DFT results

1. L12 CrPt₃, antimony at the chromium position (SbCr), 1 in 8: r2SCAN+rVV10 (remark: doubtful) substitution energy E_sub 0.63 eV
2. tetragonal CaFeC(100) surface (P4/nmm, #129), 12.0 Å film: optB86b-vdW work function Φ 3.54 eV
3. tetragonal Li₄Sr₄BiSb₃ (I4mm, #107): r2SCAN+rVV10 (remark: doubtful) electron effective mass 0.53 m_e
4. monoclinic KGaSe₂(001) surface (C2/c, #15), 10.7 Å film: DFT-r2SCAN E_vac − E_VBM 5.59 eV
5. Cu3Au-type Ni₃Sn, calcium at the nickel position (CaNi), 16.7% Ca: DFT-r2SCAN mean density of states in a window of roughly ±0.4 eV centred on EF 0.741 states/eV per atom
6. tetragonal Sr₂Rh₄GeSb₃ (P4̄m2, #115), neutral rhodium vacancy (VRh) (site 1 of 3), 30-atom cell, from the pure elements: DFT-r2SCAN formation energy 0.99 eV
7. tetragonal Mg₃Sc₄Ru(110) surface (P4/mmm, #123), 9.1 Å film: BEEF-vdW mean density of states in a window of roughly ±0.2 eV centred on EF 1.183 states/eV per atom
8. tetragonal YCuSb₂(100) surface (P4/nmm, #129), 4.3 Å film: rev-vdW-DF2 (remark: doubtful: it includes the strain energy of another functional's geometry) E_surf 0.91 J m-2
9. cubic Rh₂CoAl (Fm3̄m, #225): DFT-PBEsol net magnetization 0.75 Bohr magnetons per atom
10. hexagonal LaAuGe(112̄0) surface (P6̄m2, #187), 4.4 Å film: r2SCAN+SOC work function Φ 3.68 eV
11. tetragonal AgCu₂PS₄ (I4̄2m, #121), manganese at the copper position (MnCu), 1 in 8: DFT-r2SCAN total spin magnetic moment of the cell 4 μ_B, largest atomic spin magnetic moment 3.759 μ_B
12. monoclinic ZrSe₃ (P2₁/m, #11), iridium at the selenium position (IrSe) (site 3 of 3), 1 in 24: DFT-PBEsol (remark: doubtful: it includes the strain energy of another functional's geometry) substitution energy E_sub 4.08 eV
13. tetragonal Co₄Pd₄PtNi₄ (I4/m, #87): DFT-PBEsol net magnetization 0.90 Bohr magnetons per atom
14. monoclinic ordered Hf₁.₇₅Ti₀.₂₅Sn (C2/m, #12): PET-OMAD-S (machine-learned potential) cell volume per atom 20.6 Å³/atom
15. PdZrWSe₆, arsenic at the selenium position (AsSe) (site 4 of 6) in a sheet, 1 in 18: DFT-PBEsol mean density of states in a window of roughly ±0.4 eV centred on EF 0.286 states/eV per atom
16. hexagonal Ta₂NbMoSe₈ (P6̄m2, #187), neutral selenium vacancy (VSe) (site 2 of 4), 36-atom cell: r2SCAN+rVV10 mean outward displacement of first-shell atoms from the defect site 0.473 Å, max. displacement of host atoms 1.614 Å
17. tetragonal ZrNi₄P₂ (P4₂/mnm, #136): DFT-HSE06 mean density of states in a window of roughly ±0.4 eV centred on EF 0.498 states/eV per atom
18. monoclinic Cs₂KCr₃Te₆ (C2/m, #12): WC (remark: doubtful: it includes the strain energy of another functional's geometry) heat of formation -0.49 eV per atom
19. rhombohedral Ca₂YAl₉ (R3̄m, #166), neutral calcium-on-aluminum antisite (CaAl) (site 2 of 3), 48-atom cell, from the pure elements: MS0 (remark: doubtful: it includes the strain energy of another functional's geometry) formation energy 1.20 eV
20. GeS, nanosheet: WC E_vac − E_VBM 4.61 eV
21. triclinic ordered PtS₀.₇₅SeTe₀.₂₅ (P1, #1), nitrogen at the sulfur position (NS) (site 2 of 3), 1 in 6: rVV10 substitution energy E_sub 3.48 eV
22. orthorhombic ordered Cd₀.₇₅Zn₀.₂₅O (Pmn2₁, #31), gold at the zinc position (AuZn), 1 in 4: DFT-r2SCAN (remark: doubtful: it includes the strain energy of another functional's geometry) substitution energy E_sub 4.52 eV
23. cubic MgCu₄Bi (F4̄3m, #216): DFT-PBEsol heat of formation -0.03 eV per atom
24. monoclinic Cs₅F₄Cl (C2/m, #12), neutral hydrogen at an interstitial site (Hᵢ), 30-atom cell: DFT-HSE06 (remark: doubtful) total spin magnetic moment of the cell 1 μ_B